Calculated properties

r2SCAN+rVV10 run on a single Cu adatom on Mo(110) with In in a quarter of its top layer (remark: the added element's arrangement is assumed) finished: distance to the closest Mo atom at the transition state for the easiest surface hop = 2.36 angstrom, adatom z coordinate at the saddle point of the easiest hop, with the clean surface's topmost atom at z = 0 = 1.57 angstrom, Bader charge at the transition state for the most favourable hop = -0.13 e, absolute value of the Hirshfeld-projected spin moment on the adatom, easiest-hop TS = 0.00 μB
r2SCAN+rVV10 run on a single Ru adatom on one layer of pseudomorphic Mo on Ta(110) (remark: the added element's arrangement is assumed) finished: distance to the closest Mo atom at the energetically most favorable site = 2.37 angstrom, adsorption height at the most stable site, measured from the clean surface's topmost atom = 1.18 angstrom, Bader charge at the preferred adsorption site = -0.79 e, absolute Hirshfeld spin moment of the adatom at its most stable site = 0.00 μB
r2SCAN+rVV10 run on single Ru adatom on Ru(0001) with a 3:1 Ru:Mo mixed surface layer (remark: the added element's arrangement is assumed) finished: distance to the closest Mo atom at the energetically most favorable site = 2.33 angstrom, adsorption height at the most stable site, measured from the clean surface's topmost atom = 1.76 angstrom, Bader charge at the preferred adsorption site = -0.22 e, absolute Hirshfeld spin moment of the adatom at its most stable site = 0.00 μB
r2SCAN+rVV10 run on a single Mo adatom on one layer of pseudomorphic Mo on W(110) (remark: the added element's arrangement is assumed) finished: distance to the closest Mo atom at the energetically most favorable site = 2.39 angstrom, adsorption height at the most stable site, measured from the clean surface's topmost atom = 1.81 angstrom, Bader charge at the preferred adsorption site = -0.13 e, absolute Hirshfeld spin moment of the adatom at its most stable site = 0.00 μB
r2SCAN+rVV10 run on single Mo adatom on monolayer MoS2 under 3% of biaxial tension finished: distance to the closest Mo atom at the energetically most favorable site = 2.17 angstrom, adsorption height at the most stable site, measured from the clean surface's topmost atom = -0.42 angstrom, Bader charge at the preferred adsorption site = 1.03 e, absolute Hirshfeld spin moment of the adatom at its most stable site = 0.00 μB
rev-vdW-DF2 run on Ta/β-Mo2N(001) (single adatom, clean surface) (remark: the adatom is metastable, as it's lower once it enters or rearranges the surface) finished: distance to the closest Mo atom at the energetically most favorable site = 2.57 angstrom, adsorption height at the most stable site, measured from the clean surface's topmost atom = 1.22 angstrom, Bader charge at the preferred adsorption site = 0.27 e, absolute Hirshfeld spin moment of the adatom at its most stable site = 0.00 μB